Simulation summary

According to MACE-MPA-0 (machine-learned potential), MnCrB8 (C2/m, no. 12) has an average volume per atom of 7.5 A^3/atom.
According to r2SCAN+rVV10, Mg2ZrTiO6 (P4/mmm) has an average volume per atom of 12.3 A^3/atom.
At the GGA-PBE level, SnGeN2 (I-42d, no. 122) (under 4 GPa pressure) shows an average volume per atom of 14.4 A^3/atom.
According to GGA-PBE, CdMgS2 (P3m1, no. 156) (ε_[11-20] = +3%, uniaxial) has an average volume per atom of 24.7 A^3/atom.